Calculated properties

r2SCAN run on Ga4Pt3RuLa2 (space group P-4m2) finished: mean Bader effective charge Q_B of La = 1.66 e, mean Bader effective charge Q_B of Ru = -0.63 e, mean Bader effective charge Q_B of Pt = -1.41 e, mean Bader effective charge Q_B of Ga = 0.38 e
r2SCAN run on NiTbGe2 (space group Cmcm) finished: optical dielectric constant (real part, 633 nm) = 1.8, absorptive part ε_2 of the complex permittivity for 633 nm light = 17